Compound, Symmetry, System, Functional, Remark, Result
CoSi2, Fm-3m, "free-standing 0.75 nm thick (110) film, 4 atomic layers, with 5 F atoms/nm² adsorbed in an ordered layer on the top face, 300 K, current along [1-10]", PBEsol on rescaled r2SCAN geometries, not checked against measurements, conductance per unit width in the ballistic limit 5.60 G₀/nm; area-normalized ballistic conductance 0.578 ×10¹⁵ S/m²; ballistic conductance per area normalized to the bulk value 0.719; fraction of bulk conductivity at the same constant scattering time 0.399; ballistic conductance normalized to the clean-film value in the same crystallographic direction 0.767
H-doped Σ11 (113)[1-10] symmetric tilt grain boundary in fcc Ir, -, "most stable solute configuration, Γ = 1/0.86 atoms/nm²", r²SCAN, -, minimum H-Ir distance from the solute 1.76 Å; q_Bader of the H solute -0.08 e; hydrogen solute atomic volume from Voronoi analysis 9.2 Å3
quartz (silica), No. 154, "vacant Si site (VSi), M_tot = 0 μ_B at q = 0, M_tot = 1 μ_B at q = -1, metastable state at q = 0", HISS, may be a broken-symmetry spin state; one charge is never the lowest (negative U), mass-weighted displacement ΔQ between charge states 0 and -1 7.97 amu^½ Å; ΔR_max between charge states 0 and -1 0.62 Å
F at the Σ5 (210)[001] symmetric tilt grain boundary in bcc Mo, -, "substituted for Mo, areal solute concentration 1.13 atoms/nm²", PBEsol + Landauer transport, the same calculation in r2SCAN missed its lab check on pure metals' clean boundaries; may not be converged, ΔRA relative to the clean boundary -0.081 fΩ m²; area-specific resistance 0.827 fΩ m²; average probability of electron reflection 50.9 %; Landauer G/A 0.6151 ×10¹⁵ S/m²
gas-phase dissociative electron attachment e⁻ + AlMe2(NHtBu) → AlMe2 + NHtBu⁻, -, -, B2GP-PLYP-D3(BJ)//ωB97X-D3(BJ), not checked against measurements, thermochemical threshold E_th(0 K) 3.65 eV
polar orthorhombic Pca2₁ ZrO2 with Y on an Zr site paired with a vacant O site at the 180° domain wall on (100), -, "tetragonal order retained and polar layers in registry across the DW, defect charge +1, sites (0, 0, 0) and (0.25, -0.25, 0.25) of the nonpolar reference cell, O site coordination 3, 1 pair/51 Å² of DW, DW propagation by intra-tetrahedral O displacement", r2SCAN+rVV10, not checked against measurements; depends on the cell's width, clean-wall barrier for an equal wall area 0.171 eV
GeAsSe, No. 52, H-on-Se substitution (HSe), r2SCAN+rVV10, -, QTAIM charge of the H atom with the defect in the +1 charge state -0.29 e; QTAIM charge of the H atom with the defect in the 0 charge state -0.28 e; QTAIM charge of the H atom with the defect in the -1 charge state -0.30 e
"aqueous reaction Si(OH)3-NH2 + NH2O⁻ (Si–N scission, SiN_x cluster model)", -, "3 extra explicit H2O, [etchant] = 1 M, associative pathway", PBE0-D3(BJ)/SMD//B3LYP-D4, this method missed its lab check, "Gibbs energy ΔG at 25 °C of the third intermediate (an adduct) referenced to infinitely separated reactants -10.1 kJ/mol; relative Gibbs energy of TS4 (Si-N bond breaking, 25 °C, separated reactants set to zero) -3.9 kJ/mol; G(product complex) − G(separated reactants) at 25 °C -49.7 kJ/mol"
aqueous oxidation of the Si-H bond of Si(SiH3)3-H (a cluster model of silicon) by H2O2 with HCl, -, "3 extra explicit H2O, preassociated etchant at 1 mol/L, concerted oxidation", LC-ωPBE-D3(BJ)/SMD//B3LYP-D4, this method missed its lab check, "Δ‡G at 25 °C (greatest increase from the reactants or any preceding local minimum) 159.7 kJ/mol; log10 k (Eyring, per bond, k in s⁻¹, 25 °C, 1 M preassociated etchant) -15.2"
gas-phase reaction Rh(acac)(C2H4)2 → Rh(C2H4)2 + acac, -, acac: acetylacetonato, ωB97M(2)//PBE0-D3(BJ), not checked against measurements, "bond dissociation enthalpy, ΔH_298 390.9 kJ/mol"
wurtzite GaN, P63mc, "Mo on Ga's site, charge +1, 2 unpaired electrons, no free-carrier scattering, 1e20 defects/cm³", HSE06 (partly with r2SCAN force constants) + T-matrix and Boltzmann transport, "the same calculation in r2SCAN missed its lab check on dopants that give free carriers; leaves out scattering by the defect's spin or reorientation; from a small supercell, whose images affect the defect strongly", mean phonon-defect scattering rate at 1 THz (mass perturbation only) 0.0064 ns⁻¹; mean phonon-defect scattering rate at 1.5 THz (mass perturbation only) 0.035 ns⁻¹; mean phonon-defect scattering rate at 2 THz (mass perturbation only) 0.12 ns⁻¹; mean phonon-defect scattering rate at 3 THz (mass perturbation only) 0.94 ns⁻¹; mean phonon-defect scattering rate at 4 THz (mass perturbation only) 7.3 ns⁻¹; mean phonon-defect scattering rate at 6 THz (mass perturbation only) 11 ns⁻¹
HfO2 (polar orthorhombic Pca2₁) doped with Ba on 3.12% of the cation sublattice and charge-balanced by vacancies on 1.56% of O sites, -, "Hf31BaO63 SQS (one configuration), (001) film strained biaxially by +2%, collective polarization reversal, o-t-o path", HSE06 on r2SCAN+rVV10 geometries, "the tetragonal structure is no minimum here, so the path may pass by others", calculated electronic band gap (at the transition state) 5.73 eV
reaction ClO2(g) + e⁻ → ClO⁺(g) + O(g) + 2e⁻, -, -, PBE0-D3(BJ)//ωB97X-D3(BJ), not checked against measurements, thermochemical threshold E_th(0 K) 13.36 eV
"Si(100)-(2×1), with one OH and one H on each dimer, and every OH on the same side of the row", -, "surface O atom (bonded to Si, and to Hf of the adsorbate; level with the adsorbate-free surface's top heavy atom; one of 2 alike) beside the adsorbed product of the step O-H* + O-Hf(NEtMe)3* → (O)2Hf(NEtMe)2* + HNEtMe (earlier: Hf(NEtMe)4 binds at O-H and loses NEtMe as HNEtMe), coverage 0.85 per nm²", r2SCAN ΔSCF on r2SCAN+rVV10 geometries, "its lab check passed, but had no case like this; the product may have lower forms", O 1s XPS binding energy referred to the vacuum level of the surface before adsorption and calibrated to a single measured peak 535.10 eV
an isolated pair of neutral Y and Hg atoms, -, lowest electronic state found, scalar-relativistic r2SCAN, -, HOMO level at 0.8 Å separation -3.34 eV; HOMO level at 0.9 Å separation -3.21 eV; HOMO level at 1 Å separation -3.16 eV; HOMO level at 1.1 Å separation -3.12 eV; HOMO level at 1.2 Å separation -3.67 eV; HOMO level at 1.3 Å separation -3.80 eV
"P42/nmc tetragonal ZrO2, Y on 6.25% of cation sites, compensating O vacancies on 1.56% of O sites", -, "polar-phase (111) in-plane lattice, ε_∥ = +2%, this phase in its lowest-energy epitaxial orientation, single quasirandom Zr30Y2O63 supercell", PBEsol, "the same calculation in r2SCAN+rVV10 missed its lab check; the tetragonal cell is distorted, and is tetragonal only on average; functionals disagree widely", "mean static relative permittivity at constant strain 57.5; out-of-plane static dielectric constant (constant strain, fourfold axis ~55° from the surface normal) 29.0; lowest principal static κ at fixed strain 21.9; second-largest principal static permittivity at constant strain 38.1; largest eigenvalue of the static dielectric tensor at fixed strain 112.5"
the gas-phase dissociative electron attachment e⁻ + PO(OMe) → PO⁻ + OCH3, -, -, r2SCAN-D4//ωB97X-D3(BJ), not checked against measurements, thermochemical threshold E_th(0 K) 2.80 eV
bare W(110), -, "MoO2Cl2 adsorbed on a full inhibitor layer of acetic acid (bound by AcOH → C2H3O2* + ½ H2; 7.4 per nm²), 1.48 nm² cell", optB88-vdW//r2SCAN+rVV10, "not checked against measurements; the adsorbed precursor is ionized, so this holds only at about one per cell", molecular ΔE_ads (negative for binding) -0.87 eV
vapor-phase elimination of atomic O from SO2Cl2 to give SOCl2, -, -, CCSD(T)//ωB97X-D3(BJ), not checked against measurements, bond dissociation energy at 0 K 3.99 eV
amorphous 2:1:1 indium-gallium-zinc oxide, -, "O atom (neighbours Ga at 1.85 Å (which has 4 O), Zn at 1.90 Å (4 O), In at 2.22 Å (4 O), In at 2.32 Å (6 O); 3.49 Å from the defect) at an O vacancy holding one H (charge +1; as H on metal; the missing O was bonded to 1 In and 2 Ga; nearest metals In at 1.9 Å, Ga at 2.4 Å, Ga at 2.7 Å, Zn at 3.2 Å and Zn at 3.3 Å)", LAK ΔSCF on r2SCAN geometries, "not checked against measurements; a learned potential made the glass; without the cell's charged background, about 0.2 eV higher per unit of positive charge", O 1s core-level shift (CLS) from the mean O binding energy in the pristine film -0.01 eV
the reaction Rh(EtCp)(cod)(g) + 15 NH3(g) → Rh(s) + 15 HCN(g) + 51/2 H2(g), -, "cod: 1,5-cyclooctadiene", ωB97M(2) with measured sublimation enthalpies, the same calculation in ωB97M-V missed its lab check, ΔH(298 K) of reaction 27.19 eV
gaseous Si2H3, -, name: disilenyl radical, binary-encounter-Bethe (BEB) theory on Hartree-Fock orbitals with an ωB97M-V threshold, not checked against measurements, total cross section for ionization by electron impact at 10 eV 0.560 Å²; total cross section for ionization by electron impact at 12 eV 1.53 Å²; total cross section for ionization by electron impact at 15 eV 3.12 Å²; total cross section for ionization by electron impact at 20 eV 5.31 Å²; total cross section for ionization by electron impact at 30 eV 7.88 Å²; total cross section for ionization by electron impact at 50 eV 9.03 Å²
reactant complex of the gas-phase reaction HfCp2Cl2 + SiH(OSiH3)3 → Hf(Si(OSiH3)3)CpCl2 + CpH, -, singlet; second reactant: a molecular model of a hydride; surface modeled: silica, r2SCAN-D4//ωB97X-D3(BJ), not checked against measurements, enthalpy relative to the separated reactants at 298 K -22.9 kJ/mol
"the aqueous conversion of [La(C2H4NO2)(H2O)8]²⁺ (tricapped trigonal prismatic, singlet, ligand bound by 1 carboxyl O) to [La(C2H4NO2)(H2O)7]²⁺ (dodecahedral, singlet, ligand bound by 1 carboxyl O)", -, "balanced by liquid water; ligand, in any protonation state: glycinate", ωB97M-V/SMD//B3LYP-D4 with 12 explicit outer waters and a learned potential's vibrations, not checked against measurements; unsure by about 10 kJ/mol, ΔG° at 25 °C 4.0 kJ/mol